Simulation summary

compound; symmetry; system; method; remark; result
Cu2MnRh5; I4/mmm; +1.6% (100) biaxial strain, out-of-plane dimension fixed; r2SCAN; -; theoretical E_gap 0.00 eV
Br4Mo; C2/m; uniaxial [001] strain of -0.8%; rVV10; -; V/N 27.5 Å³ per atom
SnB2VO6; R-3; -; PBEsol; -; V/N 10.7 Å³ per atom
Li3Sn; Fm-3m; -; PET-OMat-S (machine-learned potential); -; "VRH shear modulus G 19.72 GPa; Hill-averaged Young's modulus 48.12 GPa; C11 39.14 GPa; C12 23.43 GPa; C44 35.86 GPa; Poisson's ratio (Voigt–Reuss–Hill average) 0.220"
PbS3Sn2; P-3m1; uniaxial [1-100] strain of -0.75%; optPBE-vdW; -; V/N 26.1 Å³ per atom
C4Si3; C2/m; -; PBE0; -; theoretical E_gap 2.27 eV
alpha-Zn2V2O7; C2/c; at 1.5 GPa; M06-SX; -; theoretical direct band gap 4.699 eV
MoNiO4; Cmcm; 90° spin spiral; PBEsol; -; mean nearest-neighbour (NN) spacing 1.807 Å
W3Zr5; P4/mmm; -; PBEsol; -; mean density of states in a window of roughly ±0.2 eV centred on EF 1.474 states/eV per atom
AsGa3In2P4; Cm; -; PBEsol; -; V/N 22.6 Å³ per atom
CaSb4; P21/c; -; HSE03; -; theoretical E_gap 0.53 eV
CsF6KTe; P312; -; PBEsol; -; "threshold energy for strong absorption (10 per micrometer) 4.301 eV; optical reflectivity at a wavelength of 589 nm 5.590 %; refractive index at 589 nm 1.619; k at 589 nm 0.000; refractive index at 193 nm 1.637; k at 193 nm 0.001"
AsCu2K4Sb; Amm2; -; HSE06; -; "lattice parameter a 6.178 Å; cell length b 10.35 Å; lattice constant c 7.725 Å; mass per unit volume 3.228 g/cm3; mean nearest-neighbour (NN) spacing 2.902 Å; minimum first-shell distance around Sb 2.528 Å"
C2H6O6; P21/c; P = 1.5 GPa; rVV10; -; lowest Γ-point phonon frequency excluding acoustic modes (imaginary reported as negative) 69.93 1/cm
C8H20AuF6N4P; C2/m; P = 4 GPa; rVV10; doubtful; electron band mass 1.52 m_e
SrGaSiH; P3m1; +1.2% biaxial strain in the (10-10) plane; SOGGA; doubtful: the gap is so narrow that the bands may be crossed or inverted; theoretical direct band gap 1.056 eV
MnZn2; Pmn21; -; PBEsol+DMFT; -; theoretical E_gap 0.00 eV
Hf2S10Sn2Zr; P-3m1; -; optB88-vdW; -; electron band mass 0.64 m_e
Co2Sn5Y4; C2/m; +1% (010) biaxial strain, out-of-plane dimension fixed; r2SCAN; -; "mean density of states in a window of roughly ±0.4 eV centred on EF 0.615 states/eV per atom; E_strain 2.722 meV atom⁻¹; avg. in-plane stress (+ = tension) 1.811 GPa"
HfO8Sn3; C222; -; BLYP; -; electron band mass 0.33 m_e
BAl6P2As5; Imm2; -0.5% biaxial strain in the (001) plane; GFN1-xTB (tight binding); -; "E_strain 0.349 meV atom⁻¹; avg. in-plane stress (+ = tension) -0.546 GPa"
Hg2S2SeTe3Zn4; Cm; -; r2SCAN; -; formation enthalpy -0.50 eV per atom
Ge3Ir7Si; P-6m2; -; HSE06; -; V/N 15.0 Å³ per atom
HfSe6Ti2; C2/m; -0.8% (001) biaxial strain; PBEsol+DMFT; -; "largest lasting magnetic moment of any d shell in the paramagnetic regime 0.000 μ_B; largest instantaneous d-shell magnetic moment 1.474 μ_B; ratio of the quasiparticle effective mass to the band mass 1.113"